[DD-PBE0 on HSE06 geometries] diamond cubic Si (Fd-3m), interstitial Os, charge 0, spin 1, about Td symmetry, nucleus: Si with 4 Si at 2.35 to 2.39 Å and 1 Os at 2.71 Å, 2.71 Å from the atom with the most spin, mean of 6 alike (remark: rough, as it's sensitive to the k-mesh; the isotropic part lacks core polarization): isotropic ²⁹Si hyperfine coupling a = 6.01 MHz, axial ²⁹Si hyperfine coupling b (A∥ = a + 2b) = 0.53 MHz
[HSE06 hybrid DFT] 3C-SiC (F-43m), vacancy of C next to a vacancy of Si, 3C polytype, charge 0, spin 1, about C3v symmetry, nucleus: Si with 4 C at 1.88 to 1.89 Å, 4.72 Å from the atom with the most spin, mean of 3 alike (remark: the isotropic part lacks core polarization): isotropic ²⁹Si hyperfine coupling a = 0.86 MHz, axial ²⁹Si hyperfine coupling b (A∥ = a + 2b) = -0.08 MHz